Simulation summary

[rev-vdW-DF2] single F adatom on a freestanding 1T-PtS2 monolayer (remark: not checked against measurements): formation energy when neutral (from F2 gas) = -0.94 eV
[rev-vdW-DF2] reaction Ti(N(CH3)2)2Cl2* + H* → Ti(N(CH3)2)2Cl* + HCl* on Al-terminated Al3Ti(110): Ti-Cl distance in the transition state (breaking bond) = 3.48 Å, Cl-H distance in the transition state (forming bond) = 1.43 Å, magnitude of the transition state's imaginary frequency (rigid slab) = 96 cm-1, net Bader charge on the adsorbate in the transition state = -1.37 e, zero-point correction to the forward barrier = -0.06 eV
[PBEsol] Al diffusion along the coincidence interface of Cu(111) with Ta-terminated WC-type TaN(0001), near-coincidence 4:3 cell, rotated through 30°, TaN layer under -0.6% and -0.6% in-plane strain (remark: the same calculation in r2SCAN missed its lab check; an idealized interface; may depend on the cell's width): activation energy in the easiest direction minus the bulk's = -0.73 eV, activation energy in the easiest direction minus the bulk's, plus the segregation energy = -0.83 eV
[HSE06] Mg-doped wurtzite ZnO (50% of cations replaced), dopants in full columns along [0001], fully relaxed Zn24Mg24O48 supercell, single-domain (remark: not checked against measurements): piezoelectric constant e33 = 1.38 C/m², piezoelectric constant e31 = -0.59 C/m², piezoelectric constant e15 = -0.42 C/m², piezoelectric constant e31,f of a clamped film = -1.31 C/m²
[TASK on r2SCAN+rVV10 geometries] a shorted capacitor of tetragonal (P4mm) PbTiO3 (001) between Pt(001) electrodes, 16 cation planes thick, ending in TiO2 below and PbO above, fcc Pt strained to fit the film, abrupt single-domain model, at the bottom electrode (remark: the same calculation in r2SCAN+rVV10 missed its lab check; a band edge is near the Fermi level in r2SCAN+rVV10, so carriers may spill into the film; includes any change in the interface's bonding): change in the electron barrier on polarization switching (pointing away from the electrode minus toward it) = 1.02 eV
[PBE0-D3(BJ)//ωB97X-D3(BJ)] intermediate in the gas-phase exchange of ligands between TiI4 and Al(C2H5)3 to give Ti(C2H5)I3 and Al(C2H5)2I, on the singlet surface, new bonds made with the old ones still present (remark: not checked against measurements): enthalpy at 298 K relative to the separated reactants = -49.9 kJ/mol
[r2SCAN+rVV10] unsupported 5-cation-layer ZrO2 (-111) slab cleaved from the monoclinic P21/c phase, after adsorption of 3 H2O per 44 Å² on each of the two surfaces (remark: not checked against measurements; sensitive to the arrangement of H; the k-mesh can miss a band edge): ionisation energy (mean of both faces) = 6.24 eV, electron affinity (mean of both faces) = 2.00 eV, computed band gap (counting any surface states) = 4.24 eV
[PBE0-D3(BJ)//ωB97X-D3(BJ)] the gas-phase dissociative electron attachment e⁻ + RhCl2Br → RhCl2⁻ + Br (remark: not checked against measurements; a ground state's spin is unsure): thermochemical threshold energy at 0 K = -1.59 eV